First-principles data

As measured, unstrained Sb2Te3 (tetradymite, R-3m) has a band gap of 0.3 eV (298 K). HSE06+D3(BJ) gives Sb$_{2}$Te$_{3}$ (R$\bar{3}$m) (+0.5% equibiaxial strain in (0001)) (remark: doubtful: the step to a band edge, which was taken from another method's bands, may not hold here) a calculated band gap of 0.00 eV. PBEsol+D3(BJ) gives SrK$_{4}$Se$_{2}$F$_{2}$ (P4/mmm) a calculated band gap of 1.23 eV. DFT-PBEsol gives CuAl2-type NiTa$_{2}$ a density of states within about 0.2 eV of the Fermi level of 0.991 states/eV per atom, a Drude plasma energy (mean over directions) of 3.976 eV, a Drude plasma energy (in the basal plane) of 3.715 eV, a Drude plasma energy (along c) of 4.453 eV, a resistivity times mean free path, ρλ (mean over directions) of 9.902 10⁻¹⁶ Ω m² and a resistivity times mean free path, ρλ (in the basal plane) of 11.12 10⁻¹⁶ Ω m². PET-OMat-S (machine-learned potential) gives AgCo$_{9}$ (Amm2) (remark: without LO-TO splitting) a highest zone-center phonon of 257 cm⁻¹.